Computed values

## Mo3O5F [Pmn21]
DFT (PBE) results
formation energy per atom: -1.85 eV per atom

## CaGeN2 [I-42d]
r2SCAN meta-GGA results
formation energy per atom: -0.80 eV per atom

## VHoB4 [P6/mmm]
DFT (PBE) results
formation energy per atom: -0.70 eV per atom

## ScPt2Zn [Fm-3m]
r2SCAN meta-GGA results
formation energy per atom: -0.99 eV per atom

## BaInS2Br [C2221]
r2SCAN+rVV10 results
formation energy per atom: -1.64 eV per atom

## In2RhLi3 [P-3m1]
r2SCAN meta-GGA results
formation energy per atom: -0.41 eV per atom

## barium calcium tungstate (Ba2CaWO6) [R-3]
r2SCAN meta-GGA results
formation energy per atom: -3.07 eV per atom

## AlAuNb [P63/mmc]
r2SCAN meta-GGA results
formation energy per atom: -0.32 eV per atom

## TlCoCs2H6 [Fm-3m]
r2SCAN meta-GGA results
formation energy per atom: -0.12 eV per atom

## CrVC2 [P63/mmc]
r2SCAN meta-GGA results
formation energy per atom: -0.16 eV per atom

## FeUSi [Pnma]
r2SCAN meta-GGA results
formation energy per atom: -0.36 eV per atom

## TiZn2Ca2N4 [C2/m]
r2SCAN meta-GGA results
formation energy per atom: -0.80 eV per atom

## Fe3Cl8 [P2/m]
r2SCAN+rVV10 results
formation energy per atom: -1.12 eV per atom

## CeKCs2I6 [Fm-3m]
r2SCAN+U results
formation energy per atom: -1.74 eV per atom

## RbSnSb [P63mc]
r2SCAN+rVV10 results
formation energy per atom: -0.43 eV per atom

## ZnRbP [P63/mmc]
LAK results
formation energy per atom: -0.60 eV per atom

## NaCuNb2S4 [P3m1]
r2SCANh results
formation energy per atom: -1.24 eV per atom

## Mo3C2 [P63/mmc]
r2SCAN meta-GGA results
formation energy per atom: 0.04 eV per atom
expt.: Mo3C2 (phase not stated): formation enthalpy = -0.133 eV/atom

## PdAcYSe3 [Cmcm]
r2SCAN meta-GGA results
formation energy per atom: -1.90 eV per atom

## GaCo3CuSe5 [C222]
r2SCAN meta-GGA results
formation energy per atom: -0.41 eV per atom

## Eu2NBr2 [P-3m1]
DFT (PBE) results
formation energy per atom: -1.52 eV per atom

## LuRbS2 [P63/mmc]
r2SCAN meta-GGA results
formation energy per atom: -2.10 eV per atom

## TcCrFeMnO6 [R3]
r2SCAN+U results
formation energy per atom: -1.93 eV per atom

## rubidium tetrathiophosphate (Rb3PS4) [Pnma]
HSEsol results
formation energy per atom: -1.12 eV per atom

## Cu4Pt3Pd4 [C2/m]
r2SCAN meta-GGA results
formation energy per atom: -0.12 eV per atom

## Han purple (BaCuSi2O6) [I4/mmm]
r2SCAN meta-GGA results
formation energy per atom: -2.69 eV per atom

## Y3V2N6 [I4/mmm]
DFT (PBE) results
formation energy per atom: -1.33 eV per atom

## Zn8Cd9Ba2 [R-3m]
r2SCAN meta-GGA results
formation energy per atom: -0.13 eV per atom

## α-BiLi
r2SCAN+D4 results
formation energy per atom: -0.40 eV per atom

## TlAuNa [Cmcm]
PBE0 results
formation energy per atom: -0.22 eV per atom

## Na6O2Te [Fm-3m]
DFT (PBE) results
formation energy per atom: -1.06 eV per atom

## Zr4NiS8 [P3m1]
r2SCAN meta-GGA results
formation energy per atom: -1.68 eV per atom